First-principles data

[r2SCAN+D4] Pt₂Te₃ [R3̄m, #166], (0001) surface: E_surf = 0.2 J m⁻²
[r2SCAN] Ba3InN [Pm-3m], (221) surface: E_surf = 0.3 J m⁻²
[r2SCAN] 4H-zinc sulphide, (112̄0) surface: E_surf = 0.5 J m⁻²
[r2SCAN] K₇Cs₂ [R3̄m, #166], (112̄9) surface: E_surf = 0.1 J m⁻²
[LDA] C54 titanium digermanide [Fddd, #70], (131) surface: E_surf = 1.6 J m⁻²
[r2SCAN] Pt2Ge [I4/mmm], (101) surface: E_surf = 1.1 J m⁻²
[r2SCAN+rVV10] Pd₂NbTe₃ [P2₁/m, #11], (101̄) surface: E_surf = 0.2 J m⁻²
[r2SCAN] InRu₃V₂ [P3̄m1, #164], (101̄1) surface: E_surf = 2.0 J m⁻²
[r2SCAN] Sn₇Be₈HfAs₁₆ [I4̄, #82], (121) surface (remark: may be polar): E_surf = 0.9 J m⁻²
[r2SCAN+rVV10] Rh₄BaAs₁₂ [Im3̄, #204], (301) surface: E_surf = 1.1 J m⁻²
[r2SCAN] GaZnLa [P6₃/mmc, #194], (101̄3) surface: E_surf = 1.0 J m⁻²
[r2SCAN] Au₄Pd₃Ca₂ [Fmmm, #69], (100) surface: E_surf = 1.1 J m⁻²
[r2SCAN] Ir₂Tb₂Ge [C2/c, #15], (101) surface: E_surf = 1.3 J m⁻²
[PBEsol] Sn₄La₃ [Cmcm, #63], (010) surface: E_surf = 0.8 J m⁻²
[r2SCAN] Ni₁₂Y₂Sb₇ [P6̄, #174], (112̄0) surface, spin polarization neglected: E_surf = 0.9 J m⁻²
[RPBE] CuNi₂B [C2/m, #12], (101̄) surface, spin polarization neglected: E_surf = 1.7 J m⁻²
[r2SCAN] ordered Mg₀.₈Zn₀.₂Se [Cmc2₁, #36], (010) surface: E_surf = 0.5 J m⁻²
[r2SCAN] Pt₃Ge [C2/m, #12], (221̄) surface (remark: perhaps lowered by a distortion): E_surf = 1.5 J m⁻²
[r2SCAN] La₈PbSrSi₆O₂₆ [P3, #143], (011̄1) surface: E_surf = 1.2 J m⁻²
[r2SCAN] Pt₂MgSc₃ [Fd3̄m, #227], (111) surface: E_surf = 1.2 J m⁻²
[r2SCAN+rVV10] Sb₈Te₉ [R3̄m, #166], (011̄5) surface (remark: perhaps lowered by a distortion): E_surf = 0.4 J m⁻²
[r2SCAN] Sn₂CdMgP₄ [I4̄, #82], (121) surface: E_surf = 0.8 J m⁻²
[r2SCAN+rVV10] LaGeS₃ [P2₁/c, #14], (110) surface: E_surf = 0.6 J m⁻²
[r2SCAN] niobium(III) oxide (Nb₂O₃) [C2/c, #15], (311̄) surface: E_surf = 1.6 J m⁻²